According to r²SCAN+rVV10, a free-standing (101) film of 6 cation layers cut from tetragonal (P42/nmc) Hf0.5Zr0.5O2 (indexed on a 3.6 × 3.6 × 5.2 Å cell, Hf and Zr in alternate planes, with 2 H2O taken up on each face per 45 Å² cell) (remark: not checked against measurements) has an energy above the monoclinic bulk (space group P21/c), with H₂O referenced to the free molecule at 0 K of 196.1 meV per cation and a bulk energy of the parent phase with respect to monoclinic P21/c bulk of 94.9 meV per cation.